formula; symmetry; case; functional; remark; result
Ga3GeS7Sb; P3m1, No. 156; -; r²SCAN; doubtful: it includes the strain energy of another functional's geometry; ΔEf -0.45 eV/atom
AlN4Sc3; R-3m, No. 166; -; LAK; -; electron band mass 0.34 m0
MoS3SeW; Cm, No. 8; (100)-plane biaxial strain: -3%; r²SCAN+rVV10; -; harmonic mean of the directional hole effective masses 0.888 m0
Ag3P; Pmm2, No. 25; -; LDA; doubtful: it includes the strain energy of another functional's geometry; ΔEf 0.23 eV/atom
As3Ga2In3P2; R3m, No. 160; (0001)-plane biaxial strain: +1%; r²SCAN; -; "a 4.175 Å; c-axis length 50.63 Å; ρ_calc 5.022 g/cm3; average nearest-neighbor distance 2.504 Å; min. Ga–1NN distance 2.446 Å; maximum distance from Ga to its first-shell neighbors 2.527 Å"
O4SiSn; C2221, No. 20; -; revPBE+D3(BJ); -; electron band mass 0.61 m0
Al2O5Si; Pnnm, No. 58; (001)-plane biaxial strain: -1.5%; MACE-MPA-0 (machine-learned potential); -; "E_strain 3.991 meV per atom; avg. in-plane stress (+ = tension) -3.932 GPa"
CuO; -; sheet, -1.2% uniaxial strain in its plane, at right angles to a shortest lattice vector; revPBE; -; D(E) averaged from about 0.2 eV below to about 0.2 eV above EF 0.442 states/eV per atom
Bi3Ge; Cm, No. 8; using the Bi3Sb cell parameters; GGA-PBE; -; D(E) averaged from about 0.2 eV below to about 0.2 eV above EF 0.558 states/eV per atom
CdCu2O4Zn; P4/mmm, No. 123; -; r²SCAN; -; V/N 10.5 A^3/atom
BaY2Zr; P-6m2, No. 187; -; r²SCAN; doubtful: it includes the strain energy of another functional's geometry; ΔEf 0.27 eV/atom
TaW5N6; Pm; -; PET-OMat-S (machine-learned potential); -; min. optical phonon freq. at Γ (imag. as negative) 95.42 cm⁻¹
C14 Mn2Ta; -; -3% biaxial (10-10) strain at constant perpendicular cell length; GGA-PBEsol; -; "average nearest-neighbor distance 2.412 Å; min. Ta–1NN distance 2.691 Å; maximum distance from Ta to its first-shell neighbors 2.887 Å"
Ti2CSn MAX phase; P63/mmc; -; GGA-PBEsol; doubtful: the k-mesh, or the interpolation on it, may be too coarse; D(E) averaged from about 0.2 eV below to about 0.2 eV above EF 0.470 states/eV per atom
N3Nb2Ta; C2/m, No. 12; pressure: 15 GPa; LAK; -; calculated E_gap 0.00 eV
O4TiV; Cmmm, No. 65; (001)-plane biaxial strain: +3%; GGA-PBE; doubtful: the average over energy may be far from the value at the Fermi level itself, and can even change the other way; D(E) averaged from about 0.2 eV below to about 0.2 eV above EF 0.430 states/eV per atom